r²SCAN predicts that Mn2Ir [Cmcm] has an E_form of -0.41 eV/atom. r2SCANh gives HfW2O8 [C2/c] an E_form of -2.67 eV/atom. r2SCAN+rVV10 predicts that Cs2Zn3SnAs4 [Ibam] has an E_form of -0.47 eV/atom. r2SCAN+U predicts that SrCoO2F [Pmmm] has an E_form of -2.37 eV/atom. GGA-PBE gives KCuMn₃S₄ [Ima2] an E_form of -0.74 eV/atom. r²SCAN gives MoP₄ [C2/c] an E_form of -0.40 eV/atom. r2SCAN+U predicts that KTi2F7 [Amm2] has an E_form of -3.53 eV/atom. r²SCAN predicts that TiMo₃N₃ [Pm-3m] has an E_form of -0.80 eV/atom. r2SCAN+U+rVV10 predicts that Ag2MnCl4 [P-3m1] has an E_form of -0.97 eV/atom. r²SCAN gives Rb₂BeO₂ [Ibam] an E_form of -1.87 eV/atom. r2SCAN+rVV10 gives YMn4Ni2Ge2 [I4/mmm] an E_form of -0.42 eV/atom. r2SCAN+rVV10 gives BaSiN₂ [C2/c] an E_form of -1.30 eV/atom. GGA-PBE gives LiScSn [F-43m] an E_form of -0.35 eV/atom. r²SCAN predicts that Ag₂AsCl₅ [P-1] has an E_form of -0.70 eV/atom. r²SCAN predicts that ReNi₂ [P6₃/mmc] has an E_form of 0.03 eV/atom. r2SCAN+D4 predicts that SCl4 [P21/m] has an E_form of -0.29 eV/atom. r²SCAN predicts that FeCo [P4/nmm] has an E_form of -0.19 eV/atom. r²SCAN gives Zr₂AgIn [P4/mmm] an E_form of -0.22 eV/atom. r²SCAN predicts that CaSeO₃ [P2₁/c] has an E_form of -2.04 eV/atom. r²SCAN gives Ca₂Be₂ZrN₄ [P2₁/c] an E_form of -1.44 eV/atom. GGA-PBE gives Re3B [Cmcm] an E_form of -0.21 eV/atom. r²SCAN predicts that Mo₂Tc₃Ga₃Ge₇ [I4mm] has an E_form of -0.18 eV/atom. GGA-PBE predicts that Ba₃BiO [Pm-3m] has an E_form of -1.49 eV/atom. r²SCAN predicts that CsNaMn₄P₄ [P-3m1] has an E_form of -0.59 eV/atom.